Computed values

NiRh2Cs2S4 (1 1 0) surface (No. 69), 7.6 Å thin film by r²SCAN → work function 3.64 eV
MgLaZn (P-62m), (10-10) surface, 6.4 Å film by GGA-PBEsol → work function 2.83 eV
Pt2B (0 1 0) surface (No. 58), 13.9 Å thin film by r2SCAN+SOC → work function 5.05 eV
Pd4Mn (1 1 0) surface (No. 87), 8.6 Å thin film by GGA-PBEsol (remark: not the ground state) → work function 4.90 eV